Within r2SCAN+U, Na2BaMn(PO4)2 (P-3m1) is found to have an asymptotic Curie temperature of -13 K.